Simulation summary

When the neutral point defect $\mathrm{V_{La}}$ in GaZn$_{3}$La$_{2}$Ge$_{4}$ (P$\bar{4}$m2, No. 115) (30-atom simulation cell, with respect to the elemental phases) is calculated with HSE06 (remark: doubtful: it includes the strain energy of another functional's geometry), the ΔE$_{f}$ is 2.83 eV. When a neutral Zr-on-Sn antisite (site 3 of 5) in ScZr4Ni5Sn5 (R3m) (45-atom cell, from the pure elements) is calculated with PET-OMAD-S (machine-learned potential), the ΔE$_{f}$ is 2.91 eV. We ran PBEsol on a (100)-oriented MoZrN surface (P4/nmm, No. 129) (6.4 Å thick film) and found that its work function Φ is 3.39 eV. We ran HSE03 on a (010)-oriented TiSi$_{2}$C$_{3}$ surface (Imm2, No. 44) (9.6 Å thick film) and found that its electron affinity χ is 5.16 eV.